When tetragonal Zr₂CB (P4/mmm) is calculated with DFT-PBEsol (remark: without LO-TO splitting), the highest Γ-point phonon frequency is 559 1/cm.
When B11 TiAu (P4/nmm) is calculated with SevenNet-l3i5 (machine-learned potential) (remark: without LO-TO splitting), the highest Γ-point phonon frequency is 252 1/cm.